Computed values

[DFT-r2SCAN] tetragonal BaLaIn₂ (P4/mmm): states at the Fermi level per eV per atom of its element (Ba 5d) = 0.49, states at the Fermi level per eV per atom of its element (La 5d) = 0.59, states at the Fermi level per eV per atom of its element (La 4f) = 0.065, states at the Fermi level per eV per atom of its element (In 5s) = 0.043, states at the Fermi level per eV per atom of its element (In 5p) = 0.41
[DFT-r2SCAN] monoclinic Ca₄Pd₄Sn₃ (C2/c): states at the Fermi level per eV per atom of its element (Ca 3d) = 0.25, states at the Fermi level per eV per atom of its element (Pd 4d) = 0.19, states at the Fermi level per eV per atom of its element (Sn 5s) = 0.028, states at the Fermi level per eV per atom of its element (Sn 5p) = 0.56
[DFT-r2SCAN] orthorhombic Y₅As₄Se (Immm): states at the Fermi level per eV per atom of its element (Y 4d) = 0.30, states at the Fermi level per eV per atom of its element (As 4s) = 0.001, states at the Fermi level per eV per atom of its element (As 4p) = 0.056, states at the Fermi level per eV per atom of its element (Se 4p) = 0.036
[r2SCAN+rVV10] monoclinic La₆IrTe₅ (C2/m): states at the Fermi level per eV per atom of its element (La 5d) = 0.84, states at the Fermi level per eV per atom of its element (La 4f) = 0.093, states at the Fermi level per eV per atom of its element (Ir 5d) = 0.19, states at the Fermi level per eV per atom of its element (Te 5s) = 0.003, states at the Fermi level per eV per atom of its element (Te 5p) = 0.066
[DFT-r2SCAN] orthorhombic Ti₂Cu₃Al₃ (Pmmm): states at the Fermi level per eV per atom of its element (Ti 3d) = 1.58, states at the Fermi level per eV per atom of its element (Cu 3d) = 0.22, states at the Fermi level per eV per atom of its element (Al 3p) = 0.27
[DFT-r2SCAN] G-phase Hf₆Co₁₆Ge₇: states at the Fermi level per eV per atom of its element (Hf 5d) = 0.32, states at the Fermi level per eV per atom of its element (Co 3d) = 0.43, states at the Fermi level per eV per atom of its element (Ge 4s) = 0.009, states at the Fermi level per eV per atom of its element (Ge 4p) = 0.15
[DFT-r2SCAN] La5Pt6In11 (Cmmm): states at the Fermi level per eV per atom of its element (La 5d) = 0.32, states at the Fermi level per eV per atom of its element (La 4f) = 0.057, states at the Fermi level per eV per atom of its element (Pt 5d) = 0.14, states at the Fermi level per eV per atom of its element (In 5s) = 0.032, states at the Fermi level per eV per atom of its element (In 5p) = 0.17
[DFT-r2SCAN] Ba4Cu11Te8S2 (Pm): states at the Fermi level per eV per atom of its element (Ba 5d) = 0.038, states at the Fermi level per eV per atom of its element (Cu 3d) = 0.15, states at the Fermi level per eV per atom of its element (Te 5s) = 0.004, states at the Fermi level per eV per atom of its element (Te 5p) = 0.37, states at the Fermi level per eV per atom of its element (S 3p) = 0.084